When a La(Hf) center in HfTi₂VO₈ [P2] (1 in 4) is calculated with DFT (PBEsol), the cell spin magnetic moment is 3 Bohr magnetons and the max. atomic spin moment m_s is 0.641 Bohr magnetons.
When a V(Mo)⁰ center in NbMoS₂Se₂ [P6̄m2] (24-atom cell) is calculated with r2SCAN+D3(BJ), the avg. 1NN radial relaxation around the defect (+ outward, − inward) is 0.004 Å and the maximum displacement of a host atom from its unrelaxed position is 0.052 Å.
We ran optB88-vdW on a V(Mo)⁰ center (site 1 of 2) in WMo₃Te₈ [Imm2] (24-atom cell, from the pure elements) (remark: doubtful: it includes the strain energy of another functional's geometry) and found that its ΔE_f is 2.5 eV.
We ran DFT (PBEsol) on the (001) surface of Sn3Ge [C2/c] (6.0 Å film) and found that its mean nearest-neighbor separation is 2.851 Å, its film thickness measured between the outermost atomic centers is 4.554 Å and its minimum nearest-neighbour distance is 2.489 Å.
When the (100) surface of HfO2 [P42/nmc] (3.6 Å film) is calculated with DFT (PBE) (remark: doubtful: it includes the strain energy of another functional's geometry), the surface energy γ is 0.9 J m⁻².
We ran MS2 on a Cs(K) center in KB₃H₃ [Fm3̄m] (1 in 8) and found that its calculated largest energy gap near the Fermi level is 5.088 eV and its calculated occupied-unoccupied gap is 5.088 eV.
We ran PBE+D3(BJ) on C substituting for As (site 2 of 5) in In3Ga3PAs5 [P3m1] (20% C) (remark: doubtful) and found that its cell spin magnetic moment is 0.015 Bohr magnetons and its max. atomic spin moment m_s is 0.006 Bohr magnetons.
Experiment gives GaAs (F-43m) a surface energy of 0.87 J/m² ((110) face, fracture energy, fracture experiments). We ran vdW-DF-C09 on the (112̄0) surface of 2H-gallium monoarsenide (8.0 Å film) (remark: doubtful: it includes the strain energy of another functional's geometry) and found that its surface energy γ is 0.7 J m⁻².
We ran MACE-MPA-0 (machine-learned potential) on a neutral H interstitial in ilmenite-type MgGeO3 [R-3] (40-atom cell, from the pure elements) and found that its ΔE_f is 0.6 eV.
We ran PET-OMat-S (machine-learned potential) on CaZn2Pd3 [P6/mmm] and found that its E_f is -0.6 eV/atom.
We ran DFT (PBEsol) on a V(O)⁰ center (next to 1 Ga and 3 Zn) in indium gallium zinc oxide (InGaZnO₄) [R3m] (28-atom cell, from the pure elements) and found that its ΔE_f is 4.3 eV.
We ran MACE-MPA-0 (machine-learned potential) on CsLuS₂ [R3̄m] and found that its mean atomic volume is 28 Å³ per atom.
When a Zn(Al) center in Nb₄AlC₃ [P6₃/mmc] (25% Zn) is calculated with DFT (PBE) (remark: doubtful: the average over energy may be far from the value at the Fermi level itself, and can even change the other way), the density of states within about 0.4 eV of the Fermi energy is 0.298 states/eV per atom.
When the (101̄0) surface of Hf₂NbN₃ [P3̄m1] (11.0 Å film) is calculated with DFT (PBE), the surface energy γ is 2.3 J m⁻².
We ran DFT-LDA on YTaBr5Cl3 [P1] (remark: doubtful: it includes the strain energy of another functional's geometry) and found that its ΔE_mix vs. P2 YTaCl₈ and P2 YTaBr₈ is 2.322 meV atom⁻¹.
When the (100) surface of gallium(III) phosphate (GaPO₄) [I4̄] (7.4 Å film) is calculated with DFT (PBEsol), the EA is 5.4 eV.
When a Hᵢ⁰ center in spinel cadmium indium oxide (28-atom cell, from the pure elements) is calculated with SevenNet-0 (machine-learned potential), the ΔE_f is 0.2 eV.
We ran DFT (PBEsol) on the (100) surface of VWSi4 [Cmmm] (11.2 Å film) and found that its vacuum work function is 4.2 eV.
When undoped Si3N4 (amorphous) is measured, the band gap is 5.0 eV (approximate value). We ran GFN1-xTB (tight binding) on a neutral H interstitial in willemite-II Si3N4 [I-43d] (28-atom cell) and found that its calculated largest energy gap near the Fermi level is 4.184 eV and its calculated occupied-unoccupied gap is 0.000 eV.
We ran PET-OMat-S (machine-learned potential) on Zn3SSeTe [P3m1] and found that its elastic constant C44 is 21.55 GPa, its polycrystalline Poisson's ratio ν (Hill average) is 0.299, its longitudinal wave velocity of the polycrystalline aggregate is 4.166 km/s, its v_t (polycrystal) is 2.231 km/s and its Debye temperature Θ_D from the average sound velocity is 255.8 K.
We ran rigid-ion Morse (force field) on TiSn2Si3O12 [P2] and found that its mean atomic volume is 16 Å³ per atom.
When a (001) film of TaB (about 8 Å thick) is calculated with RPBE, the vacuum work function is 3.5 eV.
We ran MACE-MPA-0 (machine-learned potential) on the (0001) surface of Pt2Si3 [P63/mmc] (6.0 Å film) and found that its surface energy γ is 1.4 J m⁻².
We ran rev-vdW-DF2 on a sheet of CdP2SnS6 [R-3] (2 layers) and found that its mean nearest-neighbor separation is 2.199 Å, its geometric thickness (center to center of the outermost atoms) is 9.904 Å and its avg. interlayer spacing is 6.480 Å.